We ran transition-state theory on optB88-vdW//r2SCAN+rVV10 on the reaction Ru(EtCp)(dmpd) → C14H19Ru* + H* (by C-H scission; Ru(EtCp)(dmpd) = (2,4-dimethylpentadienyl)(ethylcyclopentadienyl)ruthenium) at a full inhibitor layer of butanal (bound by butanal → C4H7O* + ½ H2; 3.8 per nm²), less one molecule per cell, on bare Ru(0001) surface (10 Pa gas pressure, 1.57 nm² cell) (remark: not checked against measurements; assumes that the H is carried off; with estimated vibrations) and found that its common logarithm of the net per-site reaction rate in s⁻¹ at 150 °C, competition from other reactions ignored is 3.1, its common logarithm of the net per-site reaction rate in s⁻¹ at 250 °C, competition from other reactions ignored is 2.3 and its common logarithm of the net per-site reaction rate in s⁻¹ at 350 °C, competition from other reactions ignored is 1.8.
When the reaction Mo(cht)(CO)3 → Mo(cht)(CO)3* (between the inhibitors; Mo(cht)(CO)3 = tricarbonyl(cycloheptatriene)molybdenum) at a full inhibitor layer of trimethoxy(propyl)silane (bound by Si(nPr)(OMe)3 → SiC5H13O2* + CH2O* + ½ H2; 2.0 per nm²) on bare Mo(110) (1.54 nm² cell, gas at 10 Pa) is calculated with transition-state theory on rev-vdW-DF2//r2SCAN+rVV10 (remark: not checked against measurements; from a constrained structure, not a true saddle; the inhibitors move aside, over an unknown barrier; the top may be a constrained point on the way into the layer; with estimated vibrations), the common logarithm of the net per-site reaction rate in s⁻¹ at 150 °C, competition from other reactions ignored is -9.2, the common logarithm of the net per-site reaction rate in s⁻¹ at 250 °C, competition from other reactions ignored is -8.3 and the common logarithm of the net per-site reaction rate in s⁻¹ at 350 °C, competition from other reactions ignored is -7.6.
When the reaction O-H* + Hf(NEtMe)4 → O-Hf(NEtMe)3* + HNEtMe (Hf(NEtMe)4 = tetrakis(ethylmethylamido)hafnium) at a full inhibitor layer of aniline (bound by aniline + OH* → C6H6N* + H2O; 4.2 per nm²) on amorphous HfO2 with 6.7 OH per 100 Å² of surface (10 Pa gas pressure, 1.19 nm² cell) is calculated with transition-state theory on rev-vdW-DF2//r2SCAN+rVV10 (remark: not checked against measurements; a surface atom is drawn up, over an unknown barrier; an unconfirmed saddle; crowded by its periodic images; one patch of a glass that a learned potential made; with estimated vibrations), the common logarithm of the net per-site reaction rate in s⁻¹ at 150 °C, competition from other reactions ignored is -25.9, the common logarithm of the net per-site reaction rate in s⁻¹ at 250 °C, competition from other reactions ignored is -22.3 and the common logarithm of the net per-site reaction rate in s⁻¹ at 350 °C, competition from other reactions ignored is -19.9.
When the reaction O-H* + Ru(EtCp)2 → O-Ru(EtCp)* + EtCpH (Ru(EtCp)2 = bis(ethylcyclopentadienyl)ruthenium) on amorphous Al2O3 with 7.2 OH per 100 Å² of surface (10 Pa gas pressure, 1.11 nm² cell) is calculated with transition-state theory on rev-vdW-DF2//r2SCAN+rVV10 (remark: this method missed its lab check on sticking probabilities; includes a surface proton's move; one patch of a glass that a learned potential made; the slab has a lower form), the common logarithm of the net per-site reaction rate in s⁻¹ at 150 °C, competition from other reactions ignored is -14.3, the common logarithm of the net per-site reaction rate in s⁻¹ at 250 °C, competition from other reactions ignored is -11.9, the common logarithm of the net per-site reaction rate in s⁻¹ at 350 °C, competition from other reactions ignored is -10.4 and the common logarithm of the net per-site reaction rate in s⁻¹ at 450 °C, competition from other reactions ignored is -9.3.